Computed values

Calculations on Cs2NaMoCl6 double perovskite (space group Fm-3m) (bands: r2scan) with r²SCAN yield a frontier d-electron bandwidth W of 0.36 eV, a maximum hopping amplitude t_max of the frontier d bands of 0.042 eV and a variation in orbital energy among the frontier d orbitals of 0.00 eV. With r²SCAN, we obtain for orthorhombic terbium orthochromite (space group Pnma, #62) (bands: r2scan) a frontier d-electron bandwidth W of 1.64 eV, a maximum hopping amplitude t_max of the frontier d bands of 0.191 eV, a dimensionality of the strong-hopping network of 3 and a variation in orbital energy among the frontier d orbitals of 0.07 eV. With r²SCAN, we obtain for trigonal strontium ruthenium oxide SrRu₂O₆ (space group P3̄1m, #162) (bands: r2scan) a frontier d-electron bandwidth W of 2.35 eV, a maximum hopping amplitude t_max of the frontier d bands of 0.372 eV and a variation in orbital energy among the frontier d orbitals of 0.21 eV. With PBEsol, we obtain for monoclinic vanadium(IV) oxide (space group P2₁/c, #14) a frontier d-electron bandwidth W of 2.52 eV, a maximum hopping amplitude t_max of the frontier d bands of 0.319 eV, a dimensionality of the strong-hopping network of 3 and a variation in orbital energy among the frontier d orbitals of 0.58 eV. Calculations on hexagonal cesium trichlorovanadate(II) (space group P6₃/mmc, #194) (bands: r2scan) with r²SCAN yield a frontier d-electron bandwidth W of 3.43 eV, a maximum hopping amplitude t_max of the frontier d bands of 0.586 eV and a variation in orbital energy among the frontier d orbitals of 1.68 eV. Calculations on tetragonal lithium titanium chloride LiTiCl₄ (space group I4̄m2, #119) with PBEsol yield a frontier d-electron bandwidth W of 1.30 eV, a maximum hopping amplitude t_max of the frontier d bands of 0.156 eV and a variation in orbital energy among the frontier d orbitals of 0.07 eV. With r²SCAN, we obtain for rhombohedral molybdenum(III) fluoride (space group R3̄c, #167) (bands: r2scan) a frontier d-electron bandwidth W of 1.38 eV, a maximum hopping amplitude t_max of the frontier d bands of 0.199 eV and a variation in orbital energy among the frontier d orbitals of 0.08 eV.